PtNiGe (P6$_{3}$/mmc, no. 194), at 10 GPa by PBE → density of states at the Fermi level 0.628 states/eV per atom
TaGeSi (I4mm, no. 107), -2% uniaxial strain along [110] by PBEsol → density of states at the Fermi level 0.272 states/eV per atom, Fermi velocity averaged over the Fermi surface 7.755 10⁵ m/s, energy difference ΔE with respect to the unstrained lattice 7.536 meV/atom, uniaxial stress (+ tensile, − compressive) -8.061 GPa
WReO$_{6}$ (P4/mmm, no. 123), at 3 GPa by PBEsol → density of states at the Fermi level 0.163 states/eV per atom
AlRe$_{3}$ (Fm$\bar{3}$m, no. 225) by PBEsol (remark: doubtful) → density of states at the Fermi level 0.968 states/eV per atom, Fermi velocity averaged over the Fermi surface 3.294 10⁵ m/s